HLiO in P4/nmm by GGA-PBE => ΔEf -1.6 eV per atom; vs experimental value: formation enthalpy = -484.93 kJ/mol (298.15 K)
GdCrO3 in Imma by r2SCAN+U => ΔEf -3.1 eV per atom